Relaxed structures from a DFT study of the etch step Cl2(g) → Cl (on 1 O and 2 Zr) + Cl (on 1 Zr) (Cl2 breaking its Cl-Cl bond) on bare monoclinic ZrO2(001)

They can include metastable forms, forms that only their symmetry keeps from distorting, and reference structures, such as a clean host or a free molecule. Many lattices were held, and may come from another functional. Learned potentials proposed many of the starting structures, and made any amorphous part.

A slab (2 Cl, 64 O and 32 Zr atoms), relaxed in r2SCAN+rVV10 with the first 24 atoms held:
98
Lattice="10.2553 0 0 0 10.4642 0 0 0 25" pbc="T T F"
O 4.068 3.734 6
O 9.196 3.734 6
O 4.068 8.966 6
O 9.196 8.966 6
O 1.314 1.067 6.239
O 6.441 1.067 6.239
O 1.314 6.299 6.239
O 6.441 6.299 6.239
Zr 2.827 5.001 6.896
Zr 7.954 5.001 6.896
Zr 2.827 10.233 6.896
Zr 7.954 10.233 6.896
Zr 0.121 2.426 7.085
Zr 5.249 2.426 7.085
Zr 0.121 7.658 7.085
Zr 5.249 7.658 7.085
O 1.55 3.726 7.686
O 6.678 3.726 7.686
O 1.55 8.959 7.686
O 6.678 8.959 7.686
O 3.697 1.302 7.989
O 8.825 1.302 7.989
O 3.697 6.534 7.989
O 8.825 6.534 7.989
O 3.954 3.991 8.608
O 9.08 3.995 8.61
O 3.949 9.224 8.618
O 9.088 9.225 8.6
O 0.919 1.595 8.986
O 6.049 1.595 8.98
O 0.928 6.823 8.97
O 6.054 6.819 8.975
Zr 2.491 2.846 9.507
Zr 7.619 2.843 9.503
Zr 2.486 8.078 9.513
Zr 7.631 8.067 9.492
Zr 4.804 0.241 9.814
Zr 9.93 0.235 9.818
Zr 4.807 5.465 9.809
Zr 9.934 5.475 9.809
O 1.23 4.196 10.339
O 6.361 4.185 10.339
O 1.237 9.434 10.342
O 6.377 9.439 10.305
O 3.254 1.323 10.734
O 8.376 1.327 10.749
O 3.27 6.562 10.742
O 8.392 6.557 10.727
O 3.597 3.885 11.238
O 8.735 3.887 11.242
O 8.768 9.13 11.212
O 3.622 9.138 11.264
O 0.531 6.291 11.635
O 5.636 6.251 11.65
O 0.477 1.025 11.681
O 5.618 1.015 11.679
Zr 7.203 10.206 12.133
Zr 2.067 4.997 12.164
Zr 7.201 4.995 12.167
Zr 2.083 10.26 12.181
Zr 4.344 2.367 12.51
Zr 9.491 2.397 12.499
Zr 4.418 7.634 12.473
Zr 9.559 7.659 12.485
O 6.049 8.779 12.918
O 0.781 3.66 12.992
O 5.897 3.681 13.024
O 0.921 8.861 13.042
O 8.081 6.488 13.347
O 2.799 1.317 13.351
O 7.969 1.251 13.399
O 2.877 6.56 13.386
O 3.165 3.979 13.923
O 8.407 9.154 13.91
O 8.285 3.924 13.958
O 3.314 9.189 14.09
O 0.238 6.738 14.293
O 5.317 6.757 14.313
O 0.104 1.5 14.39
O 5.244 1.533 14.359
Zr 1.804 7.897 14.834
Zr 6.893 7.956 14.82
Zr 1.649 2.782 14.868
Zr 6.671 2.863 14.887
Zr 8.934 0.343 15.078
Zr 4.092 5.414 15.077
Zr 9.247 5.408 15.063
Zr 4.142 0.172 15.346
O 5.967 9.507 15.585
O 0.455 4.16 15.744
O 5.541 4.203 15.805
O 0.152 9.278 15.776
O 2.91 1.716 15.935
O 7.826 1.635 16.029
O 2.812 6.611 15.996
O 8.001 6.65 15.97
Cl 1.574 9.608 16.818
Cl 3.9 9.89 17.764

A slab (2 Cl, 64 O and 32 Zr atoms), relaxed in r2SCAN+rVV10 with the first 24 atoms held:
98
Lattice="10.2553 0 0 0 10.4642 0 0 0 25" pbc="T T F"
O 4.068 3.734 6
O 9.196 3.734 6
O 4.068 8.966 6
O 9.196 8.966 6
O 1.314 1.067 6.239
O 6.441 1.067 6.239
O 1.314 6.299 6.239
O 6.441 6.299 6.239
Zr 2.827 5.001 6.896
Zr 7.954 5.001 6.896
Zr 2.827 10.233 6.896
Zr 7.954 10.233 6.896
Zr 0.121 2.426 7.085
Zr 5.249 2.426 7.085
Zr 0.121 7.658 7.085
Zr 5.249 7.658 7.085
O 1.55 3.726 7.686
O 6.678 3.726 7.686
O 1.55 8.959 7.686
O 6.678 8.959 7.686
O 3.697 1.302 7.989
O 8.825 1.302 7.989
O 3.697 6.534 7.989
O 8.825 6.534 7.989
O 3.952 3.993 8.612
O 9.079 3.991 8.612
O 3.953 9.225 8.61
O 9.078 9.225 8.615
O 0.926 1.589 8.973
O 6.056 1.587 8.971
O 0.929 6.819 8.97
O 6.056 6.818 8.968
Zr 2.488 2.845 9.505
Zr 7.615 2.844 9.508
Zr 2.49 8.076 9.505
Zr 7.614 8.076 9.506
Zr 4.806 0.24 9.812
Zr 9.933 0.241 9.815
Zr 4.805 5.473 9.811
Zr 9.934 5.471 9.809
O 1.226 4.188 10.343
O 6.354 4.189 10.341
O 1.232 9.427 10.336
O 6.356 9.423 10.341
O 3.268 1.337 10.736
O 8.394 1.335 10.741
O 3.268 6.569 10.736
O 8.396 6.566 10.732
O 3.605 3.906 11.247
O 3.616 9.14 11.244
O 8.736 3.9 11.25
O 8.739 9.137 11.255
O 5.648 1.053 11.649
O 0.519 6.277 11.645
O 5.653 6.29 11.64
O 0.516 1.046 11.657
Zr 2.066 4.997 12.175
Zr 7.201 5.007 12.17
Zr 2.073 10.231 12.171
Zr 7.198 10.231 12.175
Zr 4.384 2.397 12.479
Zr 9.513 2.393 12.489
Zr 4.4 7.635 12.479
Zr 9.524 7.629 12.481
O 0.814 3.651 13.018
O 5.923 3.684 13.017
O 0.845 8.866 13
O 5.965 8.88 13.017
O 8.04 1.247 13.385
O 2.913 1.253 13.375
O 2.913 6.497 13.373
O 8.052 6.492 13.368
O 3.173 3.943 13.986
O 8.296 3.945 13.978
O 3.207 9.168 13.979
O 8.317 9.179 14.017
O 0.173 1.522 14.332
O 5.309 1.534 14.302
O 0.196 6.747 14.304
O 5.322 6.759 14.304
Zr 1.627 2.807 14.905
Zr 6.718 2.86 14.899
Zr 1.675 8.007 14.866
Zr 6.77 8.045 14.915
Zr 4.05 0.242 15.093
Zr 9.103 0.287 15.121
Zr 4.051 5.469 15.085
Zr 9.18 5.456 15.084
O 0.44 4.171 15.749
O 0.509 9.412 15.71
O 5.567 9.415 15.736
O 5.527 4.199 15.772
O 2.811 1.512 15.992
O 7.893 1.609 15.981
O 2.811 6.734 15.994
O 7.91 6.68 15.981
Cl 9.195 9.376 17.416
Cl 7.605 9.575 18.735

A slab (2 Cl, 64 O and 32 Zr atoms), relaxed in r2SCAN+rVV10 with the first 24 atoms held:
98
Lattice="10.2553 0 0 0 10.4642 0 0 0 25" pbc="T T F"
O 4.068 3.734 6
O 9.196 3.734 6
O 4.068 8.966 6
O 9.196 8.966 6
O 1.314 1.067 6.239
O 6.441 1.067 6.239
O 1.314 6.299 6.239
O 6.441 6.299 6.239
Zr 2.827 5.001 6.896
Zr 7.954 5.001 6.896
Zr 2.827 10.233 6.896
Zr 7.954 10.233 6.896
Zr 0.121 2.426 7.085
Zr 5.249 2.426 7.085
Zr 0.121 7.658 7.085
Zr 5.249 7.658 7.085
O 1.55 3.726 7.686
O 6.678 3.726 7.686
O 1.55 8.959 7.686
O 6.678 8.959 7.686
O 3.697 1.302 7.989
O 8.825 1.302 7.989
O 3.697 6.534 7.989
O 8.825 6.534 7.989
O 3.951 3.993 8.616
O 9.082 3.992 8.609
O 3.95 9.223 8.614
O 9.079 9.225 8.613
O 0.929 1.587 8.969
O 6.057 1.586 8.969
O 0.929 6.819 8.97
O 6.054 6.821 8.973
Zr 2.486 2.846 9.508
Zr 7.619 2.844 9.503
Zr 2.487 8.076 9.509
Zr 7.615 8.077 9.505
Zr 4.808 0.239 9.809
Zr 9.934 0.241 9.812
Zr 4.806 5.473 9.814
Zr 9.935 5.471 9.811
O 1.229 4.192 10.343
O 6.363 4.197 10.332
O 1.225 9.42 10.344
O 6.354 9.418 10.344
O 3.27 1.334 10.733
O 8.399 1.338 10.734
O 3.265 6.565 10.74
O 8.396 6.569 10.735
O 8.747 3.908 11.24
O 3.611 3.905 11.255
O 3.606 9.131 11.255
O 8.733 9.137 11.251
O 5.651 1.046 11.641
O 0.528 1.057 11.643
O 0.523 6.288 11.648
O 5.644 6.278 11.656
Zr 2.078 5.011 12.176
Zr 7.202 4.996 12.168
Zr 2.073 10.235 12.174
Zr 7.195 10.23 12.176
Zr 4.394 2.391 12.477
Zr 9.531 2.407 12.478
Zr 4.386 7.623 12.494
Zr 9.511 7.627 12.479
O 5.967 3.633 12.989
O 0.841 3.66 13.023
O 0.803 8.904 13.022
O 5.94 8.892 13.024
O 2.928 1.249 13.37
O 8.055 1.259 13.369
O 2.925 6.477 13.388
O 8.042 6.483 13.373
O 3.203 3.936 14.018
O 8.329 3.938 13.969
O 3.168 9.178 13.996
O 8.3 9.178 13.994
O 0.201 1.533 14.306
O 5.323 1.515 14.3
O 0.178 6.761 14.306
O 5.313 6.759 14.328
Zr 1.618 2.844 14.922
Zr 6.793 2.789 14.869
Zr 1.601 8.075 14.894
Zr 6.739 8.068 14.913
Zr 9.182 0.243 15.082
Zr 4.034 0.252 15.092
Zr 4.082 5.434 15.12
Zr 9.149 5.488 15.09
O 0.396 4.191 15.749
O 5.652 4.186 15.695
O 0.426 9.42 15.762
O 5.543 9.422 15.759
O 2.787 1.514 15.987
O 7.947 1.495 15.991
O 2.778 6.781 15.988
O 7.923 6.769 15.992
Cl 3.174 5.087 17.613
Cl 3.839 3.503 18.744

A slab (2 Cl, 64 O and 32 Zr atoms), relaxed in r2SCAN+rVV10 with the first 24 atoms held:
98
Lattice="10.2553 0 0 0 10.4642 0 0 0 25" pbc="T T F"
O 4.068 3.734 6
O 9.196 3.734 6
O 4.068 8.966 6
O 9.196 8.966 6
O 1.314 1.067 6.239
O 6.441 1.067 6.239
O 1.314 6.299 6.239
O 6.441 6.299 6.239
Zr 2.827 5.001 6.896
Zr 7.954 5.001 6.896
Zr 2.827 10.233 6.896
Zr 7.954 10.233 6.896
Zr 0.121 2.426 7.085
Zr 5.249 2.426 7.085
Zr 0.121 7.658 7.085
Zr 5.249 7.658 7.085
O 1.55 3.726 7.686
O 6.678 3.726 7.686
O 1.55 8.959 7.686
O 6.678 8.959 7.686
O 3.697 1.302 7.989
O 8.825 1.302 7.989
O 3.697 6.534 7.989
O 8.825 6.534 7.989
O 3.95 3.991 8.613
O 9.078 3.993 8.614
O 3.951 9.224 8.616
O 9.083 9.224 8.61
O 0.929 1.587 8.97
O 6.056 1.587 8.97
O 0.929 6.819 8.969
O 6.059 6.817 8.968
Zr 2.486 2.845 9.509
Zr 7.615 2.844 9.506
Zr 2.485 8.078 9.509
Zr 7.62 8.075 9.503
Zr 4.808 0.24 9.812
Zr 9.938 0.238 9.813
Zr 4.808 5.471 9.808
Zr 9.934 5.474 9.813
O 1.225 4.188 10.345
O 6.351 4.183 10.345
O 1.234 9.427 10.344
O 6.363 9.427 10.331
O 3.268 1.335 10.739
O 8.399 1.337 10.736
O 3.271 6.567 10.735
O 8.4 6.572 10.735
O 8.748 9.141 11.244
O 3.606 3.9 11.253
O 8.73 3.906 11.254
O 3.614 9.139 11.259
O 5.649 1.047 11.649
O 0.527 1.056 11.649
O 0.53 6.292 11.64
O 5.65 6.277 11.639
Zr 2.074 5.007 12.174
Zr 7.189 4.994 12.179
Zr 2.083 10.244 12.183
Zr 7.203 10.229 12.168
Zr 4.386 2.389 12.485
Zr 9.512 2.393 12.478
Zr 4.397 7.624 12.478
Zr 9.531 7.636 12.479
O 0.8 3.677 13.02
O 5.941 3.65 13.027
O 0.846 8.887 13.017
O 5.977 8.859 12.99
O 8.05 1.243 13.373
O 2.927 1.252 13.389
O 2.923 6.491 13.373
O 8.058 6.482 13.369
O 8.299 3.934 14.001
O 3.17 3.951 13.989
O 3.211 9.176 14.028
O 8.338 9.161 13.981
O 0.185 1.528 14.302
O 5.33 1.499 14.306
O 5.335 6.726 14.289
O 0.202 6.759 14.301
Zr 1.599 2.85 14.888
Zr 6.75 2.814 14.916
Zr 6.793 8.011 14.87
Zr 1.639 8.055 14.904
Zr 4.099 0.22 15.137
Zr 9.174 0.24 15.093
Zr 4.049 5.472 15.093
Zr 9.182 5.471 15.081
O 0.442 9.419 15.746
O 5.622 9.374 15.699
O 0.43 4.192 15.764
O 5.548 4.168 15.758
O 7.937 1.514 15.989
O 2.767 1.556 15.983
O 2.813 6.745 15.99
O 7.948 6.718 15.992
Cl 4.292 1.041 17.691
Cl 5.801 0.344 18.905
